First-principles data

rhombohedral Hg2Zn3SeTe4 (R3m, no. 160), (11-20) surface plane, d_slab = 8.7 Å / HSE06 / surface formation energy: 0.2 J/m2
Y3Au5 (P-62m), (10-10) surface, 12.6 Å film / r²SCAN+SOC (remark: doubtful: it includes the strain energy of another functional's geometry) / surface formation energy: 1.3 J/m2
trigonal SrCa2N2 (P-3m1, no. 164), (11-20) surface plane, d_slab = 11.8 Å / PET-OMat-S (machine-learned potential) / surface formation energy: 0.9 J/m2
YCuAs2 (I4/mmm), (100) surface, 5.8 Å film / r2SCAN / surface formation energy: 1.3 J/m2
orthorhombic HfCoAl2 (Cmcm, no. 63), (001) surface plane, d_slab = 6.6 Å / PBEsol / surface formation energy: 2.2 J/m2
rhombohedral CoPd3Ni3 (R3m, no. 160), (11-20) surface plane, d_slab = 3.9 Å / r2SCAN / surface formation energy: 1.9 J/m2
orthorhombic FrAuSe (Cmcm, no. 63), (100) surface plane, d_slab = 14.6 Å / PET-MAD-S 1.6 (machine-learned potential) / surface formation energy: 0.2 J/m2
MoIr2 (I41/amd), (101) surface, 7.6 Å film / SCAN+rVV10 (remark: doubtful: it includes the strain energy of another functional's geometry) / surface formation energy: 3.9 J/m2
hexagonal BaNi2Ge (P6_3/mmc, no. 194), (10-10) surface plane, d_slab = 7.1 Å / PBEsol / surface formation energy: 1.3 J/m2
Sc2O (I41/amd), (101) surface, 11.9 Å film / vdW-DF-cx (remark: doubtful: it includes the strain energy of another functional's geometry) / surface formation energy: 2.0 J/m2
orthorhombic PtPd2Cu (Cmcm, no. 63), (001) surface plane, d_slab = 5.7 Å / r2SCAN / surface formation energy: 1.8 J/m2
tetragonal TmMn2Ge2 (I4/mmm, no. 139), (100) surface plane, d_slab = 3.9 Å / MACE-MPA-0 (machine-learned potential) / surface formation energy: 1.6 J/m2
tetragonal YScCu (P4/nmm, no. 129), (101) surface plane, d_slab = 11.1 Å / HSE06 (remark: doubtful: it includes the strain energy of another functional's geometry) / surface formation energy: 1.3 J/m2
orthorhombic TiWB2 (Pmc2_1, no. 26), (010) surface plane, d_slab = 9.0 Å / r2SCAN / surface formation energy: 4.2 J/m2
hexagonal Pd5Zn (P-62m, no. 189), (10-10) surface plane, d_slab = 16.3 Å / r2SCAN / surface formation energy: 1.8 J/m2
monoclinic Cd4HgS3Te2 (Cm, no. 8), (010) surface plane, d_slab = 8.6 Å / Stillinger-Weber (force field) / surface formation energy: 0.7 J/m2
orthorhombic TiTaNbMo6 (Fmm2, no. 42), (110) surface plane, d_slab = 8.6 Å / HSE12s (remark: doubtful: it includes the strain energy of another functional's geometry) / surface formation energy: 3.2 J/m2
tetragonal ScZn2Ga2 (I4/mmm, no. 139), (100) surface plane, d_slab = 5.9 Å / r2SCAN / surface formation energy: 1.4 J/m2
orthorhombic HfCoAs (Pnma, no. 62), (010) surface plane, d_slab = 9.4 Å / r2SCAN / surface formation energy: 2.2 J/m2
tetragonal Sr2Cu2ZnO2Se2 (I4/mmm, no. 139), (100) surface plane, d_slab = 6.0 Å / r2SCAN / surface formation energy: 0.9 J/m2
CoPt2Ni4 (C2/m), (110) surface, 10.0 Å film / MACE-MPA-0 (machine-learned potential) / surface formation energy: 2.4 J/m2
tetragonal Cu2STe (I-42d, no. 122), (110) surface plane, d_slab = 3.9 Å / PBEsol / surface formation energy: 0.4 J/m2
orthorhombic CeAgSi2 (Cmcm, no. 63), (001) surface plane, d_slab = 4.1 Å / r2SCAN (remark: doubtful: it includes the strain energy of another functional's geometry) / surface formation energy: 1.2 J/m2
tetragonal Rb4KI5 (I4/mmm, no. 139), (100) surface plane, d_slab = 10.2 Å / N12 (remark: doubtful: it includes the strain energy of another functional's geometry) / surface formation energy: 0.1 J/m2
tetragonal Ga2AlNP2 (I-4m2, no. 119), (100) surface plane, d_slab = 7.3 Å / PBEsol / surface formation energy: 0.8 J/m2
monoclinic Hf5CN4 (C2/m, no. 12), (100) surface plane, d_slab = 18.5 Å / r²SCAN+SOC (remark: doubtful: it includes the strain energy of another functional's geometry) / surface formation energy: 2.6 J/m2
cubic Sc2Rh6B (Fm-3m, no. 225), (111) surface plane, d_slab = 9.1 Å / r2SCAN / surface formation energy: 2.3 J/m2
cubic strontium hexafluorogermanate (Fm-3m, no. 225), (001) surface plane, d_slab = 12.6 Å / WC (remark: doubtful: it includes the strain energy of another functional's geometry) / surface formation energy: 0.4 J/m2
monoclinic Tl5BiSe4 (C2/m, no. 12), (010) surface plane, d_slab = 8.6 Å / PBEsol / surface formation energy: 0.3 J/m2
orthorhombic bismuth(III) fluoride (Pnma, no. 62), (100) surface plane, d_slab = 9.8 Å / HSE06 / surface formation energy: 0.4 J/m2
Sr2Ag (I4/mcm), (101) surface, 15.8 Å film / PBEsol / surface formation energy: 0.4 J/m2
NbAs2 (C2/m), (100) surface, 12.2 Å film / rev-vdW-DF2 (remark: doubtful: it includes the strain energy of another functional's geometry) / surface formation energy: 1.7 J/m2